With r2SCAN molecular dynamics, we obtain for the recoil ejection of GeH2 from the surface of slab of Si0.5Ge0.5(100)-(2×1) with each dimer atom capped by a single H and HCl subsequently added at an areal density of 3.3 nm⁻² (1.22 nm² cell, 0 K, one simulation of a 5.147 eV kick along the outward normal to the whole GeH2 unit, which is anchored by 2 Ge-Ge bonds and whose Ge sits 3.37 Å below the top atom) a max. GeH2 restoring force of 3.28 eV/Å, a GeH2 height relative to its initial position at maximum force of 0.910 Å, a θ of ejected GeH2 (from the normal, on clearing the surface) of 14 degrees, a lateral KE of the ejected GeH2 as it comes clear of 0.02 eV, a rotation-vibration kinetic energy of the GeH2 fragment as it breaks free of the surface of 0.07 eV and an Ek(slab) when the GeH2 gets clear of the surface of 1.04 eV.